DFT results

Calculations on a short-circuited metal-ferroelectric-metal capacitor of P4mm PbTiO3(001) with SrO-terminated SrNbO3(001) as the metal (17 cation-containing layers, TiO2 facing the electrodes, cubic SrNbO3 perovskite strained into registry with the film, atomically abrupt, monodomain) with RPBE on r²SCAN+rVV10 geometries (remark: not checked against measurements; sensitive to the k-mesh; carriers spilled into the film in r2SCAN+rVV10, so barriers and fields reflect a pinned band edge, not the interface) yield an out-of-plane electric field E_film (negative if opposed to the polarization P) of -1.6 MV/cm.